Simulation summary

compound, symmetry, system, method, magnetic moment per atom [μB/atom]
Ir4Mn, C2/m, at a pressure of 2 GPa, r2SCAN meta-GGA, 0.00